transition-state theory on r²SCAN+rVV10 run on non-crystalline SiO2 with 4.1 surface OH groups per square nanometer, reaction O-H* + AlMe2(OiPr) → O-AlMe2* + iPrOH (AlMe2(OiPr) = isopropoxodimethylaluminium) at a full inhibitor layer of acetic acid (bound by AcOH + OH* → C2H3O2* + H2O; 3.4 per nm²), less one molecule per cell,, 1.45 nm² supercell, gas pressure 10 Pa (remark: not checked against measurements; one patch of a glass that a learned potential made; the slab has a lower form; with estimated vibrations) finished: kB T² d ln k/dT for the reaction from the adsorbed state at 250 °C = 0.45 eV, log10 of the prefactor of the reaction from the adsorbed state in s⁻¹ at 250 °C = 13.1, decadic logarithm of the rate coefficient in s⁻¹ for reaction out of the adsorbed state at 250 °C = 8.8, decadic logarithm of the reverse reaction rate constant, k in s⁻¹, at 250 °C = 4.3, Arrhenius activation energy for product desorption into the gas phase at 250 °C = 0.93 eV, log₁₀ of the Arrhenius prefactor for desorption of the gaseous reaction product, in s⁻¹, at 250 °C = 17.0